We ran r2SCAN meta-GGA on MgSn$_{4}$Se$_{5}$ in C2/m and found that its mean density of states in a window of roughly ±0.4 eV centred on E$_{F}$ is 0.052 states/eV per atom. When a neutral Al-on-Au antisite in Au2AgAl in P4/mmm (32-atom cell, from the pure elements) is calculated with HSE06 hybrid DFT (remark: doubtful: it includes the strain energy of another functional's geometry), the E$_{f}$ is 0.35 eV. We ran HSE06 hybrid DFT on a Zn-on-Li substitution (Zn$_{Li}$) in Li$_{3}$SrTa$_{4}$O$_{12}$ in Im-3 (1-in-6 replacement) and found that its substitution energy is 3.58 eV. We ran r2SCAN meta-GGA on Sc$_{3}$Pd$_{2}$AlGa$_{3}$ in P-6 and found that its cell volume per atom is 17.5 Å³ per atom. When a (010)-oriented film of V$_{3}$WRu$_{2}$ (approximately 13 Å thick, {110} in cubic notation) is calculated with HSEsol, the calculated band gap is 0.00 eV. We ran HSE06 hybrid DFT on AgCdHgAlS$_{4}$ in Ama2 and found that its cell volume per atom is 23.8 Å³ per atom. When a Br-on-Se substitution (Br$_{Se}$) (site 2 of 3) in BaSe$_{3}$ (barium triselenide) in P2$_{1}$2$_{1}$2 (1-in-24 replacement) is calculated with HSE06 hybrid DFT (remark: doubtful: it includes the strain energy of another functional's geometry), the substitution energy is -0.18 eV. When a neutral Y interstitial in BaYB12 in P4/mmm (28-atom cell, from the pure elements) is calculated with HSE06 hybrid DFT (remark: doubtful: it includes the strain energy of another functional's geometry), the E$_{f}$ is 5.46 eV.